{"compound": "TaRh intermetallic", "space_group": "R-3m", "method": "PET-MAD-S 1.6 (machine-learned potential)", "volume per atom [Å³ per atom]": 15.9}
{"compound": "ordered TiCoPdGa0.5Al0.5", "space_group": "P-4m2", "method": "r2SCAN", "volume per atom [Å³ per atom]": 13.9}